Calculated properties

CLu6N2 (C2/m, monoclinic); r2SCAN; θ_D^el: 280.1 K
AlCo3Mo2 (P63/mmc, hexagonal); PET-OMat-S (machine-learned potential); θ_D^el: 529.8 K
LaPt2Ni (P4/mmm); BEEF-vdW; θ_D^el: 233.7 K
Ga2TiZn (P4/mmm, tetragonal); r2SCAN; θ_D^el: 438.4 K
GeSeZn (P3m1, trigonal); LDA; θ_D^el: 296.7 K
MgSc2Te4 (R-3m, rhombohedral); r2SCAN+D3(BJ); θ_D^el: 222.8 K
Sn2Ti (Fddd, orthorhombic); r2SCAN; θ_D^el: 270.3 K
C2NbZr2 (Immm, orthorhombic); PBEsol; θ_D^el: 531.3 K
Ge2Ta (Pnma, orthorhombic); PBEsol; θ_D^el: 394.3 K
K2O4Te (I4/mmm, tetragonal); PBEsol; θ_D^el: 419.0 K
IrKSe2 (P-3m1, trigonal); GAM; θ_D^el: 244.7 K
Ga3Zr2 (Cmcm, orthorhombic); r2SCAN; θ_D^el: 404.2 K
Mo5Nb2 (C2/m, monoclinic); PBEsol; θ_D^el: 437.3 K
Au3La4Li (Pmm2, orthorhombic), fixed La4Au3Zn cell; PBEsol; θ_D^el: 103.1 K
BaSiZn2 (R3m, rhombohedral); r2SCAN; θ_D^el: 274.7 K
AgPt2CoAl4 (Cmmm); PBEsol; θ_D^el: 306.2 K
Ta2GaC (R-3m); HSE06; θ_D^el: 301.8 K
MoRu5 (Cmmm, orthorhombic); r2SCAN; θ_D^el: 512.7 K
Al6Co5Ru (Cmmm, orthorhombic); PBEsol; θ_D^el: 646.7 K
Al6As5Sb (R3, rhombohedral); HSE06; θ_D^el: 377.2 K
BiSSc2 (R-3m, rhombohedral); r2SCAN; θ_D^el: 325.9 K
ErZrCo2 (Amm2); MACE-MPA-0 (machine-learned potential); θ_D^el: 239.4 K
AlNbTi2 (P4/mmm, tetragonal); r2SCAN; θ_D^el: 412.8 K
Sc2HfPd (P4/mmm); r2SCAN; θ_D^el: 284.6 K